[DFT (LDA)] tantalum monocarbide, (001) surface slab, around 13 Å in thickness: average DOS within approximately ±0.2 eV of the Fermi level = 0.259 states/eV per atom
[DFT-PBE] tantalum disilicide, (0001) surface slab, around 9 Å in thickness: average DOS within approximately ±0.2 eV of the Fermi level = 0.727 states/eV per atom
[DFT (r2SCAN)] YNiAl (space group P-62m), (10-10) facet, thickness t = 12.1 Å: average DOS within approximately ±0.2 eV of the Fermi level = 0.768 states/eV per atom
[optB86b-vdW] InGaNAs (space group P3m1): average DOS within approximately ±0.2 eV of the Fermi level = 0.110 states/eV per atom